[RPBE] Ag at the fcc Rh Σ9 (114)[1-10] symmetric tilt GB, Γ = 1/1.23 atoms/nm² (remark: only its sign in r2SCAN was checked against measurements; the fracture surfaces are metastable): Rice-Wang change in work of separation per solute atom, solute at its most stable site on either fracture surface (negative if embrittling) = -0.79 eV
[PBEsol] Mg substituting for Al at the Σ5 (310)[001] symmetric tilt grain boundary in θ-CuAl2, one solute atom per 0.91 nm² (remark: not checked against measurements): Rice-Wang ΔW_sep per solute, no solute migration to a better surface site after cleavage (< 0 embrittling) = 0.06 eV
[PBEsol] Ti substituting for Ni at the Σ5 (210)[001] symmetric tilt grain boundary in NiAl with the CsCl structure, Γ = 1/0.73 atoms/nm² (remark: not checked against measurements): Rice-Wang change in work of separation per solute atom, solute at its most stable site on either fracture surface (negative if embrittling) = -0.63 eV
[RPBE] interfacial Cr in the Ru(0001)/Ti-TiN(111) coincidence interface (Ti-terminated TiN), one solute atom per 1.01 nm², with TiN strained 0.3% and 0.3% to fit a 16:13 surface-cell match at 13.9° rotation (remark: the same calculation in r2SCAN missed its lab check; an idealized interface, with no sites tried inside the TiN; the conductor would break within itself first): free-surface minus interface segregation energy per solute atom (Rice-Wang, negative = embrittling), with the solute on the Ru fracture surface = -0.37 eV
[PBEsol] Ni-doped Rh(111)/bcc Ta(110) coincidence interface, 0.75 nm² of interface per solute atom, supercell with 6:5 surface cells, rotation angle 19.5°, in-plane strains in Ta of -0.4% and -2.4% (remark: the same calculation in r2SCAN missed its lab check; an idealized interface, with no sites tried inside the Ta; the conductor would break within itself first): free-surface minus interface segregation energy per solute atom (Rice-Wang, negative = embrittling), with the solute on the Ta fracture surface = -0.21 eV
[RPBE] Sn at the coincidence boundary between Mo (110) and 3C-SiC (111) terminated by Si, one solute atom per 0.84 nm², with SiC strained 2.3% and 0.2% to fit a 6:5 surface-cell match at 19.5° rotation (remark: the same calculation in r2SCAN missed its lab check; an idealized interface, with no sites tried inside the SiC): free-surface minus interface segregation energy per solute atom (Rice-Wang, negative = embrittling), with the solute on the Mo fracture surface = -2.38 eV
[r2SCAN] ruthenium impurity at the CSL Σ3 (112)[1-10] symmetric tilt boundary in face-centred cubic iridium, Γ = 1/0.72 atoms/nm² (remark: only its sign was checked against measurements): Rice-Wang change in work of separation per solute atom, solute at its most stable site on either fracture surface (negative if embrittling) = -0.07 eV, change in work of separation per unit area (solute at its most stable site on either fracture surface) = -0.02 J/m²
[RPBE] interfacial Ta in the Rh(111)/N-TiN(111) coincidence interface (N-terminated TiN), one solute atom per 1.00 nm², with TiN strained -0.4% and -0.4% to fit a 16:13 surface-cell match at 13.9° rotation (remark: the same calculation in r2SCAN missed its lab check; an idealized interface, with no sites tried inside the TiN): Rice-Wang strengthening energy per solute atom (positive = strengthening, negative = embrittling), solute remaining on the TiN surface = 0.99 eV
[r2SCAN] Cl impurity at the coincidence interface of (111)-oriented Cu and (110)-oriented Mo, 1.11 nm² of interface per solute atom, supercell with 10:8 surface cells, rotation angle 5.3°, in-plane strains in Mo of 0.3% and -1.7% (remark: this method missed its lab check; an idealized interface, with no sites tried inside the Mo; the conductor would break within itself first): free-surface minus interface segregation energy per solute atom (Rice-Wang, negative = embrittling), with the solute on the Mo fracture surface = -4.24 eV, change in work of separation per area for cleavage that leaves the solute on molybdenum = -0.61 J/m²
[PBEsol] rhodium at the coincidence-lattice interface between the (001) faces of Mo and TiN, one solute atom per 0.79 nm², with TiN strained -0.7% and -0.7% to fit a 8:9 surface-cell match at 45° rotation (remark: the same calculation in r2SCAN missed its lab check; an idealized interface, with no sites tried inside the TiN): free-surface minus interface segregation energy per solute atom (Rice-Wang, negative = embrittling), with the solute on the Mo fracture surface = 0.88 eV
[PBEsol] Ag substituting for Ru at the Σ3 (111)[1-10] symmetric tilt grain boundary in RuAl with the CsCl structure, Γ = 1/0.62 atoms/nm² (remark: not checked against measurements; the fracture surfaces are metastable): Rice-Wang change in work of separation per solute atom, solute at its most stable site on either fracture surface (negative if embrittling) = -2.35 eV
[r2SCAN] Cu at the Ir/α-Al2O3 coincidence phase boundary, (111) plane of Ir against the Al-terminated (0001) plane of α-Al2O3, one solute atom per 0.77 nm², with Al2O3 strained -1.1% and -1.1% to fit a 3:1 surface-cell match at 30° rotation (remark: this method missed its lab check; an idealized interface, with no sites tried inside the Al2O3; the cell's two interfaces act on each other across the thin layer): free-surface minus interface segregation energy per solute atom (Rice-Wang, negative = embrittling), with the solute on the Ir fracture surface = 0.06 eV, change in work of separation per area for cleavage that leaves the solute on iridium = 0.01 J/m²